r2SCAN run on Pd3PuK2H12 [R-3m] finished: Fermi-level density of states = 0.18 per eV per atom
r2SCAN run on In2Rh3Ti2 [R-3m] finished: elastic shear modulus = 62.0 GPa, Young modulus = 163 GPa, Poisson coefficient = 0.32, D_calc = 8.80 g/cc, bulk modulus = 148 GPa, universal anisotropy index A^U = 0.14
r2SCAN run on In3La [I4/mmm] finished: mean La Bader volume = 24.1 Å3, mean In Bader volume = 28.5 Å3
r2SCAN + SOC run on Nb7Mg5La3Ba9O36 [Pmm2] finished: bandgap (r2SCAN, SOC included) = 3.01 eV
r2SCAN+rVV10 run on Cs5As2Br2 [Cmce] finished: electron effective mass along b = 1.5 m₀, c-axis electron effective mass = 1.5 m₀
r2SCAN+rVV10 run on C10H16N6NiO6 [P2_1/c] finished: DOS effective mass md* of the conduction band = 4.1 m₀, effective DOS Nc (T = 300 K) = 2.1e+20 per cm³, energy offset of the next same-spin conduction band = 0.00 eV, separation between the spin-up and spin-down conduction band minima = 0.07 eV, hole DOS effective mass = 16 m₀, effective density of states at the valence band edge at 300 K = 1.6e+21 per cm³
r2SCAN run on Ta2RuAu [I4/mmm] finished: ħω_p (intraband, unscreened) = 6.12 eV, unscreened plasma energy (minimum over polarisation directions) = 5.81 eV, lowest volume plasmon energy Ep = 14.49 eV, fraction of incident sunlight absorbed by an opaque specimen = 38 %, visible transmittance T_vis at a film thickness of 10 nm = 14 %, hyperbolic bandwidth = 0.00 eV
r2SCAN run on InZn3Sr3 [Cmcm] finished: hyperbolic bandwidth = 0.00 eV, ⟨ε2^inter⟩ (800–2500 nm) = 42
r2SCAN run on CuZr3O [Cmcm] finished: absorption cross section per unit volume of a small sphere in water from 400 to 700 nm = 17 μm²/μm³, absorption cross section per unit volume of a small sphere in water from 700 to 1350 nm = 4.8 μm²/μm³
r2SCAN run on Rh2Rb3H9 [P6_3/mmc] finished: ab-plane effective electron mass = 1.6 m₀, c-axis electron effective mass = 0.76 m₀
r2SCAN+U+rVV10 run on Cs2RbTiCl6 [C2/m] finished: first-neighbor distance r(Ti–Cl) = 2.42 Å, first-neighbor distance r(Rb–Cl) = 3.08 Å, first-neighbor distance r(Cs–Cl) = 3.53 Å
r2SCAN+rVV10 run on AlBa [R-3m] finished: L* value = 73, colour parameter a* = -3, CIE b* = 5, C*ab = 5